Ia-3 phase of In$_{2}$O$_{3}$ in which fluorine substitutes for 4.17% of the oxygen atoms (1.9×10²¹ dopants per cm³), periodic charge-neutral doping, pristine r2SCAN lattice constants, SOC not included; TASK on r2SCAN geometries (remark: not checked against measurements); height of the Fermi level above the conduction band bottom in the undoped crystal with the same free-electron density and a uniform neutralising background 1.611 eV
Se-substituted GaN (P63mc, N-site dopant fraction 1.39%, dopant density 6.1×10²⁰ cm⁻³), periodic charge-neutral doping, pristine r2SCAN lattice constants, SOC not included; r²SCAN (remark: not checked against measurements); height of the Fermi level above the conduction band bottom in the undoped crystal with the same free-electron density and a uniform neutralising background 0.970 eV
3C-SiC:P (F-43m, [P] = 3.0×10²¹ cm⁻³, 6.25% of Si sites), periodic charge-neutral doping, pristine r2SCAN lattice constants, SOC not included; LAK on r2SCAN geometries (remark: not checked against measurements); E$_{F}$ − E$_{C}$ 0.916 eV
SiGe (F-43m) with P on 3.12% of the Ge sites (7.3×10²⁰ cm⁻³), ordered alloy, periodic array of neutral dopants, at the undoped r2SCAN lattice, no spin-orbit coupling; TASK on r2SCAN geometries (remark: not checked against measurements); E$_{F}$ − E$_{C}$ (rigid-band approximation, undoped host at the same electron concentration) 0.237 eV; DOS(E$_{F}$) of the pristine host under equivalent rigid-band electron doping 4.6e+21 per eV per cm³